Computed values

Task: estimate the r2SCAN result for a (010)-oriented surface of Y5Ge6 (Cmmm, no. 65).
Answer: surface formation energy 0.79 J/m^2

Task: estimate the r²SCAN+rVV10 result for the (103) surface of TlCuTe (P4/nmm) (remark: perhaps lowered by a distortion).
Answer: surface formation energy 0.24 J/m^2

Q: What does r2SCAN give for the (001) surface of Ca2PdGa3 (Cm)?
A: The surface formation energy is 0.78 J/m^2.

Task: estimate the r2SCAN result for a (100)-oriented surface of Cd5OS4 (I-4m2, no. 119).
Answer: surface formation energy 0.48 J/m^2

Q: What does r2SCAN give for the (30-31) surface of CeRu3B2 (P6/mmm)?
A: The surface formation energy is 2.27 J/m^2.

Q: What does r2SCAN give for a (102)-oriented surface of AlCu16B15Se32 (I-4, no. 82)?
A: The surface formation energy is 0.37 J/m^2.

Task: estimate the r2SCAN result for a (311)-oriented surface of Os2HfSc (Fm-3m, no. 225).
Answer: surface formation energy 2.61 J/m^2

Task: estimate the r2SCAN result for a (111)-oriented surface of Ta2ZnN4 (Fd-3m, no. 227).
Answer: surface formation energy 1.74 J/m^2

Q: What does r2SCAN give for a (001)-oriented surface of Al8In3ScSb12 (P1, no. 1)?
A: The surface formation energy is 0.66 J/m^2.

Q: What does r2SCAN give for a (100)-oriented surface of Pt2PdZnO6 (Cmmm, no. 65)?
A: The surface formation energy is 1.80 J/m^2.

Task: estimate the r2SCAN result for the (001) surface of ZrTaSi (Pnma).
Answer: surface formation energy 2.47 J/m^2

Task: estimate the r2SCAN result for a (001)-oriented surface of ZnY2S4 (Pnma, no. 62).
Answer: surface formation energy 0.73 J/m^2

Task: estimate the r2SCAN result for a (01-1)-oriented surface of LiCa7O16 (P1, no. 1) (remark: may be polar).
Answer: surface formation energy 0.62 J/m^2

Q: What does r2SCAN give for the (110) surface of D022 TaAl3 (I4/mmm)?
A: The surface formation energy is 2.02 J/m^2.

Q: What does r²SCAN+rVV10 give for a (20-1)-oriented surface of VMnTe3 (P21/m, no. 11)?
A: The surface formation energy is 0.51 J/m^2.

Q: What does r²SCAN+rVV10 give for a (111)-oriented surface of Zr3Si2 (P4/mbm, no. 127)?
A: The surface formation energy is 2.29 J/m^2.